{"compound": "HfSe2", "space_group": "P63/mmc", "method": "rev-vdW-DF2", "lowest zone-center optical phonon frequency (negative if imaginary) [1/cm]": 17.11}
{"compound": "ordered Cd0.5Zn0.5Se0.5Te0.5", "space_group": "R3m", "method": "PBEsol", "lowest zone-center optical phonon frequency (negative if imaginary) [1/cm]": 37.97}
{"compound": "trigonal BaSi2", "space_group": "P-3m1", "method": "PBEsol", "lowest zone-center optical phonon frequency (negative if imaginary) [1/cm]": 143.8}
{"compound": "PbSi7C5Ge3", "space_group": "Pm", "method": "PET-OMat-S (machine-learned potential)", "remark": "doubtful: the cell isn't fully relaxed", "lowest zone-center optical phonon frequency (negative if imaginary) [1/cm]": -117.9}
{"compound": "Pb2SbBr", "space_group": "P3m1", "method": "PET-MAD-S 1.6 (machine-learned potential)", "lowest zone-center optical phonon frequency (negative if imaginary) [1/cm]": 44.84}
{"compound": "WS2", "system": "sheet, +1.5% biaxial strain in its plane", "method": "SCAN", "lowest zone-center optical phonon frequency (negative if imaginary) [1/cm]": 300.3}
{"compound": "YTe", "space_group": "P-6m2", "method": "MACE-MPA-0 (machine-learned potential)", "lowest zone-center optical phonon frequency (negative if imaginary) [1/cm]": 135.2}
{"compound": "ReMoS4", "system": "atomically thin sheet, -0.5% uniaxial strain along the shortest lattice vector", "method": "MACE-MPA-0 (machine-learned potential)", "lowest zone-center optical phonon frequency (negative if imaginary) [1/cm]": 122.7}
{"compound": "rutile-type ZrO2", "space_group": "P42/mnm", "system": "(001)-plane biaxial strain: -2.25%", "method": "PBEsol", "lowest zone-center optical phonon frequency (negative if imaginary) [1/cm]": 55.97, "relative permittivity εr (electronic contribution, averaged over directions)": 5.196, "directionally averaged long-wavelength refractive index": 2.279, "ne − no": 0.134, "experimental value": "unstrained ZrO2 (phase not stated): electronic permittivity 4.8 (refractive index squared), refractive index 2.148 (at 633 nm, bulk), size of the birefringence 0.07"}
{"compound": "ordered Cs0.5Rb1.5FBr", "space_group": "I4/mmm", "method": "LDA", "lowest zone-center optical phonon frequency (negative if imaginary) [1/cm]": -89.67}
{"compound": "MnMgO3", "space_group": "I4/mcm", "method": "PBEsol", "lowest zone-center optical phonon frequency (negative if imaginary) [1/cm]": -262.1}
{"compound": "AlGaInSb3", "space_group": "Imm2", "system": "uniaxial ε_[001] = +1%, ε⊥ = 0", "method": "PET-MAD-S 1.6 (machine-learned potential)", "lowest zone-center optical phonon frequency (negative if imaginary) [1/cm]": 47.59}